First-principles data

Within r2SCAN+rVV10, an O atom (bonded to H and P; donating an H bond to O) of intact adsorbed BuPO3H2 on am-SiO2 with a surface F concentration of 4.1 at./nm² (at a coverage of 0.69/nm²) (remark: one small patch, and a learned potential made the glass; the surface is metastable, as it has a lower form) is found to have an O-H bond distance of 1.00 Å, an O-P bond distance of 1.56 Å, a H-to-acceptor separation in the H bond donated to oxygen of 1.74 Å and a height z (z = 0 at the top heavy atom of the adsorbate-free surface) of -2.7 Å.